Calculated properties

At the r2SCAN+rVV10 level, one Kr atom in amorphous phase of LaAlO3 (at one cell's bottleneck, in a ring of 2 Al, 2 La and 4 O atoms, centred 2.11 Å from the nearest atom of the undisturbed glass, closest contact Kr to O 2.54 Å) (remark: not checked against measurements; a learned potential made the glass; bonds of the glass change; a lower path may be missing; the energy may include a settling of the glass) shows an energy barrier for diffusion along the easiest path through the glass (highest point minus lowest-energy site) of 2.97 eV.